Crystal & Functional & Remark & Reaction energy without zero-point or thermal corrections [eV] & Reaction free energy ΔG(T = 200 °C, p_i = 1 bar for each gas) [eV] & Reaction free energy ΔG(T = 300 °C, p_i = 1 bar for each gas) [eV] & Reaction free energy ΔG(T = 400 °C, p_i = 1 bar for each gas) [eV] \\
\hline
reaction 1/3 AlH3(N(CH3)3)(g) + 1/4 [CuCl]4(g) → Cu(s) + 1/3 AlCl3(g) + 1/3 N(CH3)3(g) + 1/2 H2(g) & r2SCAN+rVV10//rev-vdW-DF2 & this method missed its lab check, putting depositions too far uphill & -1.26 & -1.56 & -1.62 & -1.68 \\